First-principles data

We ran PBEsol on HfZr [R-3m] and found that its heat of formation is 0.06 eV atom⁻¹.
When rhombohedral CdSnO3 is calculated with LDA (remark: doubtful: it includes the strain energy of another functional's geometry), the heat of formation is -1.60 eV atom⁻¹.
When In2B3P5 [Imm2] is calculated with PET-OMAD-S (machine-learned potential), the heat of formation is -0.06 eV atom⁻¹.
When trigonal SiGe11 [P3m1, no. 156] is calculated with PBEsol, the heat of formation is 0.02 eV atom⁻¹.
We ran WC on orthorhombic YVO3 [Imma, no. 74] (remark: doubtful: it includes the strain energy of another functional's geometry) and found that its heat of formation is -2.98 eV atom⁻¹.
We ran PET-OMAD-S (machine-learned potential) on monoclinic ScYN2 [C2/m, no. 12] and found that its heat of formation is -1.94 eV atom⁻¹.
When hexagonal ZnGeN2 [P-6m2, no. 187] is calculated with PBE+D3(BJ), the heat of formation is 0.71 eV atom⁻¹.
We ran LDA on Ba3Ti2SnO9 [P4/mmm] (remark: doubtful: it includes the strain energy of another functional's geometry) and found that its heat of formation is -3.17 eV atom⁻¹.
We ran r2SCAN on Sr2SnRuO6 [P4/mmm] (remark: doubtful: it includes the strain energy of another functional's geometry) and found that its heat of formation is -2.25 eV atom⁻¹.
When trigonal Ba3Hf2ZrO9 [P-3m1, no. 164] is calculated with PBEsol, the heat of formation is -3.40 eV atom⁻¹.
We ran MACE-MPA-0 (machine-learned potential) on Mg2Sn2GeO8 [C2/m] and found that its heat of formation is -2.06 eV atom⁻¹.
When monoclinic Ru2PtNi [P2/m, no. 10] is calculated with r2SCAN (remark: doubtful: it includes the strain energy of another functional's geometry), the heat of formation is 0.13 eV atom⁻¹.
We ran BLYP on SrCaCd4P4 [C2/m] (remark: doubtful: it includes the strain energy of another functional's geometry) and found that its heat of formation is -0.65 eV atom⁻¹.
We ran PBE on MgHgBi [F-43m] and found that its heat of formation is 0.01 eV atom⁻¹.
We ran MACE-MPA-0 (machine-learned potential) on a 2D sheet of VNbTe4 and found that its heat of formation is -0.37 eV atom⁻¹.
We ran MACE-MPA-0 (machine-learned potential) on hexagonal Mg2Cu [P6_222, no. 180] and found that its heat of formation is -0.11 eV atom⁻¹. Experiment gives Mg2Cu (Fddd) a formation enthalpy of -28.8 kJ/mol (298 K).